First-principles data

According to DFT-PBE, monoclinic Al1 Ga3 In2 N6 [C2/m, monoclinic] has a formation energy of 0.02 eV atom⁻¹.

At the DFT-PBEsol level, tetragonal Al4 Ga4 N1 P1 Sb6 [I4̄2m, tetragonal] shows a formation energy of -0.04 eV atom⁻¹.

Experiment gives LiCl (Fm-3m) a formation enthalpy of -408.7 kJ/mol (298.15 K). At the DFT-PBEsol level, B1 LiCl shows a formation energy of -1.89 eV atom⁻¹.

Experimentally, Ag1 In1 Te2 (I-42d) has a formation enthalpy of -123 kJ/mol, or -0.3187 eV/atom. At the revPBE level, rhombohedral Ag1 In1 Te2 [R3m, rhombohedral] (remark: doubtful: it includes the strain energy of another functional's geometry) shows a formation energy of 0.03 eV atom⁻¹.

At the DFT-PBEsol level, monoclinic K5 Na1 O8 Sb2 [P2, monoclinic] shows a formation energy of -1.64 eV atom⁻¹.

At the r²SCAN+D4 level, tetragonal Ag1 K1 Te1 [P4/nmm, tetragonal] (remark: doubtful: it includes the strain energy of another functional's geometry) shows a formation energy of -0.71 eV atom⁻¹.

According to r²SCAN+D3(BJ), a sheet of monoclinic Hf3 S5 Se1 [Cm, monoclinic] (1L) has a formation energy of -1.76 eV atom⁻¹.

According to rev-vdW-DF2, a sheet of MoSn2S6 [C2/m] (1 layer) has a formation energy of -0.43 eV atom⁻¹.

At the MACE-MPA-0 (machine-learned potential) level, monoclinic In2 N4 P2 Sc3 Y1 [C2/m, monoclinic] shows a formation energy of -0.91 eV atom⁻¹.

According to PET-MAD-S 1.6 (machine-learned potential), a sheet of Ta2PdS6 [C2/m] (1 layer) (remark: doubtful: it includes the strain energy of another functional's geometry) has a formation energy of -0.99 eV atom⁻¹.

According to SevenNet-l3i5 (machine-learned potential), rhombohedral B4 Cr1 Mo1 [R3̄m, rhombohedral] has a formation energy of -0.45 eV atom⁻¹.

At the DFT-PBE level, orthorhombic Ge1 Pd2 Si1 [Pmc2₁, orthorhombic] (remark: doubtful: it includes the strain energy of another functional's geometry) shows a formation energy of -0.46 eV atom⁻¹.

According to r²SCAN+D3(BJ), monoclinic Al5 As2 Ga1 P1 Sb3 [Pm, monoclinic] (remark: doubtful: it includes the strain energy of another functional's geometry) has a formation energy of -0.37 eV atom⁻¹.

According to SevenNet-0 (machine-learned potential), monoclinic Al1 Cu4 In3 O8 [P2/m, monoclinic] has a formation energy of -1.36 eV atom⁻¹.

According to DFT (LDA), SnGeCSi5 [Cm] (remark: doubtful: it includes the strain energy of another functional's geometry) has a formation energy of 0.28 eV atom⁻¹.

According to rSCAN, monoclinic Cd1 Mg1 O8 Zn6 [Pm, monoclinic] (remark: doubtful: it includes the strain energy of another functional's geometry) has a formation energy of -1.76 eV atom⁻¹.

At the PET-MAD-S 1.6+D3(BJ) (machine-learned potential) level, monoclinic Hf1 S1 Se1 [C2/m, monoclinic] shows a formation energy of -1.72 eV atom⁻¹.

According to MACE-MPA-0 (machine-learned potential), Nb3MoN4 [Pmm2] has a formation energy of -0.88 eV atom⁻¹.

At the DFT-r2SCAN level, monoclinic Ge1 Pt2 Si3 Zr2 [Pm, monoclinic] (remark: doubtful: it includes the strain energy of another functional's geometry) shows a formation energy of -0.67 eV atom⁻¹.

At the WC level, monoclinic C1 Hf2 N5 Zr4 [C2/m, monoclinic] (remark: doubtful: it includes the strain energy of another functional's geometry) shows a formation energy of -2.00 eV atom⁻¹.

According to DFT-PBEsol, tetragonal Hf1 O8 Si2 Sn1 [I4̄m2, tetragonal] has a formation energy of -2.76 eV atom⁻¹.

According to SevenNet-l3i5 (machine-learned potential), monoclinic Ag1 Al1 O12 Sb4 [P2/m, monoclinic] has a formation energy of -1.37 eV atom⁻¹.

According to PET-OMat-S (machine-learned potential), cubic Ac1 La3 [Pm3̄m, cubic] has a formation energy of 0.01 eV atom⁻¹.

At the DFT-PBE level, monoclinic Ag2 Bi1 Cs1 K3 Sb1 [Pm, monoclinic] shows a formation energy of -0.37 eV atom⁻¹.